Calculated properties

CuOs$_{2}$F$_{12}$ (P$\bar{1}$, No. 2) / r2SCAN+rVV10 / magnetization M 0.00 Bohr magnetons per atom
Na2IrH2F8 (C2/m) / r2SCAN shifted to the HSE06 gap / computed excess of the optical onset over the energy gap 0.11 eV / optical absorption edge at 10 μm⁻¹ (direct transitions only) 5.69 eV / 589 nm absorption coefficient due to k-conserving transitions 0.00 per μm / η$_{max}$ of an ideal 0.5 μm thick solar cell (direct transitions only) 2.6 %
Ni$_{21}$Si$_{2}$B$_{6}$ (Fm$\bar{3}$m, No. 225) / r2SCAN meta-GGA / J$_{s}$ 0.055 T / spin polarization at the Fermi level -16 %
Na$_{2}$UO$_{2}$Se$_{2}$ (C2/m, No. 12) / r2SCAN shifted to the HSE06 gap + SOC / refractive index in the long-wavelength limit 2.37 / ε$_{inf}$ 5.59 / refractive index n (λ = 589 nm) 2.83 / Δn (long-wavelength limit) 0.577 / birefringence value (Δn) at λ = 589 nm 0.960 / optical absorption edge at 1 μm⁻¹ (direct transitions only) 1.77 eV
Pt$_{3}$Cd$_{2}$Ga (R$\bar{3}$m, No. 166) / r2SCAN meta-GGA / nearest-neighbour bond length d(Pt–Ga) 2.52 Å / shortest Cd–Cd bond length 2.87 Å
ZnGa$_{15}$ (P$\bar{6}$m2, No. 187) / r2SCAN meta-GGA / unscreened Drude ħω_p 8.64 eV / minimum unscreened plasma energy over polarizations 8.20 eV / first (lowest) plasmon energy 13.51 eV / plasmonic figure of merit −ε′/ε″ at 633 nm 1.7 / absorptance averaged over the solar spectrum in the opaque limit 10 % / visible transmittance T$_{vis}$ at a film thickness of 10 nm 9 %
La$_{4}$ZnGa$_{2}$ (R$\bar{3}$m, No. 166) / r2SCAN meta-GGA / magnetization M 0.00 Bohr magnetons per atom
Ga(NH$_{3}$)F$_{3}$ (Aem2, No. 39) / r2SCAN+rVV10 / hole effective mass along the b axis 6.1 mₑ / m*$_{h}$,a 7.6 mₑ / hole effective mass along [001] 9.4 mₑ